Computed values

TASK gives an O vacancy with added 2 H near the interface of amorphous HfO2 on amorphous InGa3Zn2O8 (1.0 Å into the amorphous HfO2 from interface 1) (remark: one site in one model; the passivant doesn't stay bonded at the defect; includes a wider rearrangement of the stack; the same calculation in HSE06 missed its lab check) a thermodynamic charge-state transition energy (+4/+2) measured from the valence band top of amorphous InGa3Zn2O8 of 1.87 eV.